Cu2Al3 [P-3m1], (0001)-plane biaxial strain: +2%
functional: PBE
computed band gap: 0.00 eV